Computed values

| formula | symmetry | case | functional | remark | result |
|---|---|---|---|---|---|
| GaScY6N8 | #166 | neutral missing yttrium atom (site 3 of 3), 48-atom cell | r²SCAN+D3(BJ)-ATM | doubtful: the moment doesn't fit the electron count, so bands are partly filled on this k-mesh | total spin moment m_s of the cell 2.232 μB; largest single-site spin moment (m_max) 0.377 μB |
| titanite-type AlCaSiO4F | - | nickel atom occupying an aluminum lattice site, 1 in 6 | TASK | - | total spin moment m_s of the cell 3.01 μB; largest single-site spin moment (m_max) 2.084 μB |
| Al4In2P3As3 | #156 | germanium atom occupying an indium lattice site (next to 3 As and 1 P), 1 in 8 | DFT-r2SCAN | doubtful: the moment doesn't fit the electron count, so bands are partly filled on this k-mesh | total spin moment m_s of the cell 0.556 μB; largest single-site spin moment (m_max) 0.082 μB |
| NaGeSbO5 | #15 | nitrogen atom occupying an oxygen lattice site (site 2 of 3), 1 in 20 | N12 | - | total spin moment m_s of the cell 1 μB; largest single-site spin moment (m_max) 0.639 μB |
| Al2Te2ClI | #8 | neutral missing chlorine atom, 36-atom cell | PBEsol+SOC | - | total spin moment m_s of the cell 0.998 μB; largest single-site spin moment (m_max) 0.174 μB; maximum on-site orbital magnetic moment (absolute value) 0.008 μB |
| BiTiSe2 | #187 | neutral missing bismuth atom, 36-atom cell | DFT-HSE06 | doubtful | total spin moment m_s of the cell 8.665 μB |
| B1 neptunium monosulfide | - | neutral missing neptunium atom, 32-atom cell | DFT-HSE06 | doubtful | total spin moment m_s of the cell 60.79 μB |
| CoVSi | #166 | neutral hydrogen interstitial, 24-atom cell | DFT-PBEsol | - | total spin moment m_s of the cell 1 μB; largest single-site spin moment (m_max) 0.144 μB |